First-principles data

Q: What does LAK give for the lead tin oxide Pb3SnO (space group Pm-3m)?
A: The E_f is -0.37 eV/atom.

Q: What does r²SCAN give for the strontium calcium magnesium oxide Sr2CaMgO4 (space group Cmmm)?
A: The density is 4.270 g/cm³, the mean distance to the closest neighbouring atom is 2.328 Å, the a-axis length is 6.942 Å, the unit-cell edge length b is 9.725 Å, the c is 3.498 Å and the average distance from Ca to its 6 nearest neighbors is 2.516 Å.

Task: estimate the PET-MAD-S 1.6 (machine-learned potential) result for intermetallic Ti2MoCu6 (space group P6/mmm).
Answer: bulk modulus B_0 144 GPa

Task: estimate the HSE result for ZnSnP2 (space group P-4m2) (-2% biaxial strain in the (001) plane).
Answer: calculated band gap E_g 1.37 eV
In the lab, unstrained ZnSnP2 (I-42d) shows a band gap of 1.66 eV (298 K, direct).